First-principles data

Calculations on Zn2GeSiP4 [I-4] (on the lattice of Zn2GeSiAs4) with PBE0 yield a calculated minimum direct energy gap of 2.566 eV.

Calculations on alpha-Bi2SeO5 [Aem2] (+0.8% uniaxial strain along [001]) with LDA yield a calculated minimum direct energy gap of 2.860 eV.